When a sulfur atom occupying an oxygen site in amorphous Ta2O5 (averaged over sites) is calculated with HSE06 (remark: this method missed its lab check; a learned potential made the glass), the vertical CTL (+1 → 0) vs. VBM is 3.10 eV, the vertical charge transition level below the CBM, charge +1 to 0 is 1.78 eV, the vertical CTL (0 → +1) vs. VBM is 0.74 eV, the vertical charge transition level below the CBM, charge 0 to +1 is 4.14 eV, the vertical CTL (-1 → 0) vs. VBM is 3.60 eV and the vertical charge transition level below the CBM, charge -1 to 0 is 1.30 eV. We ran HSE06 on carbon in an interstitial position in amorphous HfSiO4 (averaged over sites) (remark: this method missed its lab check; a learned potential made the glass) and found that its vertical CTL (+3 → +2) vs. VBM is 4.31 eV, its vertical charge transition level below the CBM, charge +3 to +2 is 1.60 eV, its vertical CTL (+1 → +2) vs. VBM is 0.68 eV, its vertical charge transition level below the CBM, charge +1 to +2 is 5.26 eV, its vertical CTL (+1 → 0) vs. VBM is 4.46 eV and its vertical charge transition level below the CBM, charge +1 to 0 is 1.49 eV. We ran HSE06 on a europium atom occupying a zirconium site in amorphous ZrO2 (averaged over sites) (remark: this method missed its lab check; a learned potential made the glass) and found that its vertical CTL (0 → -1) vs. VBM is 2.69 eV, its vertical charge transition level below the CBM, charge 0 to -1 is 2.57 eV, its vertical CTL (-1 → -2) vs. VBM is 5.05 eV, its vertical charge transition level below the CBM, charge -1 to -2 is 0.16 eV, its vertical CTL (-2 → -1) vs. VBM is 3.11 eV and its vertical charge transition level below the CBM, charge -2 to -1 is 2.10 eV. When fluorine in an interstitial position in amorphous Al3NO3 (averaged over sites) is calculated with HSE06 (remark: this method missed its lab check in oxides; a learned potential made the glass; only 3 of 6 sites gave a value), the vertical CTL (0 → -1) vs. VBM is 2.90 eV and the vertical charge transition level below the CBM, charge 0 to -1 is 1.47 eV. When silver in an interstitial position in amorphous Al2MgO4 (averaged over sites) is calculated with HSE06 (remark: this method missed its lab check; a learned potential made the glass; only 3 of 6 sites gave a value; often inside a band), the vertical CTL (+1 → +2) vs. VBM is -0.76 eV and the vertical charge transition level below the CBM, charge +1 to +2 is 6.03 eV. When a manganese atom occupying an aluminum site in amorphous Al2O3 (averaged over sites) is calculated with HSE06 (remark: this method missed its lab check; a learned potential made the glass), the vertical CTL (+1 → 0) vs. VBM is 2.91 eV, the vertical charge transition level below the CBM, charge +1 to 0 is 2.55 eV, the vertical CTL (0 → -1) vs. VBM is 4.94 eV, the vertical charge transition level below the CBM, charge 0 to -1 is 0.52 eV, the vertical CTL (-1 → 0) vs. VBM is 1.32 eV and the vertical charge transition level below the CBM, charge -1 to 0 is 4.14 eV. We ran HSE06 on a titanium atom occupying a hafnium site in amorphous Hf2Si2N2O5 (averaged over sites) (remark: this method missed its lab check in oxides; a learned potential made the glass; only 1 of 6 sites gave a value) and found that its vertical CTL (0 → +1) vs. VBM is -0.29 eV, its vertical charge transition level below the CBM, charge 0 to +1 is 4.92 eV, its vertical CTL (-1 → -2) vs. VBM is 4.68 eV and its vertical charge transition level below the CBM, charge -1 to -2 is -0.38 eV. We ran HSE06 on cobalt in an interstitial position in amorphous Zr2Al2O7 (averaged over sites) (remark: this method missed its lab check; a learned potential made the glass; only 2 of 6 sites gave a value) and found that its vertical CTL (+3 → +4) vs. VBM is -0.50 eV and its vertical charge transition level below the CBM, charge +3 to +4 is 5.71 eV.